Ru5B2 (space group Cm)
functional: DFT (r2SCAN)
theoretical density: 10.80 g/cc
energy above the convex hull of competing phases: 59 meV atom⁻¹
E_coh: 6.41 eV per atom
DOS(E_F): 0.47 per eV per atom

Sc3Sn4B (space group P-1)
functional: DFT (r2SCAN)
theoretical density: 5.91 g/cc
energy above the convex hull of competing phases: 115 meV atom⁻¹
E_coh: 4.41 eV per atom
DOS(E_F): 0.55 per eV per atom

CuPI5 (space group P3)
functional: r2SCAN+rVV10
theoretical density: 4.68 g/cc
energy above the convex hull of competing phases: 68 meV atom⁻¹
E_coh: 2.18 eV per atom

ordered ZrPtGe0.5Si0.5 (space group P21/m)
functional: r2SCAN+D4
theoretical density: 11.20 g/cc
energy above the convex hull of competing phases: 16 meV atom⁻¹
DOS(E_F): 0.08 per eV per atom

Pd2ZrO6 (space group Pca21), spin-paired calculation
functional: r2SCAN+U
theoretical density: 6.78 g/cc

Sn2BiF (space group P3m1)
functional: r2SCAN+rVV10
theoretical density: 6.54 g/cc
energy above the convex hull of competing phases: 207 meV atom⁻¹
E_coh: 3.30 eV per atom
DOS(E_F): 0.04 per eV per atom

Co2Ru5 (space group P-6)
functional: DFT (r2SCAN)
theoretical density: 11.61 g/cc
energy above the convex hull of competing phases: 135 meV atom⁻¹
E_coh: 5.71 eV per atom
DOS(E_F): 0.96 per eV per atom

LaYTa2O8 (space group C2)
functional: DFT (r2SCAN)
theoretical density: 7.62 g/cc
energy above the convex hull of competing phases: 18 meV atom⁻¹
E_coh: 7.41 eV per atom

Mg2MnH6 (space group Fm-3m)
functional: DFT (r2SCAN)
theoretical density: 2.67 g/cc
energy above the convex hull of competing phases: 31 meV atom⁻¹
E_coh: 2.50 eV per atom
DOS(E_F): 0.05 per eV per atom

Cs4MgTl4Sn8 (space group Immm)
functional: DFT (r2SCAN)
theoretical density: 4.85 g/cc
energy above the convex hull of competing phases: 49 meV atom⁻¹
E_coh: 2.46 eV per atom

Fe2O3 (ferric oxide) (space group P-1)
functional: r2SCAN+U
theoretical density: 4.84 g/cc
energy above the convex hull of competing phases: 37 meV atom⁻¹
measured: Fe2O3 (R-3c): density = 5.25 g/cm³ (288 to 293 K)

Mg4Cu3Zn11 (space group C2/m)
functional: DFT (r2SCAN)
theoretical density: 6.25 g/cc
E_coh: 2.08 eV per atom
DOS(E_F): 0.224 per eV per atom

Ni2TiSiO6 (space group P-1)
functional: r2SCAN+U
theoretical density: 4.69 g/cc
energy above the convex hull of competing phases: 31 meV atom⁻¹

FePO4 (iron phosphate) (space group I-4)
functional: r2SCAN+U
theoretical density: 2.51 g/cc
energy above the convex hull of competing phases: 28 meV atom⁻¹
measured: FePO4 (phase not stated): density = 3.04 g/cm³

Zr3MoN5 (space group P21/m)
functional: DFT (r2SCAN)
theoretical density: 6.90 g/cc
energy above the convex hull of competing phases: 49 meV atom⁻¹
E_coh: 6.67 eV per atom

Ti5Ge (space group P21/m)
functional: DFT (r2SCAN)
theoretical density: 5.23 g/cc
energy above the convex hull of competing phases: 46 meV atom⁻¹
E_coh: 4.84 eV per atom
DOS(E_F): 0.60 per eV per atom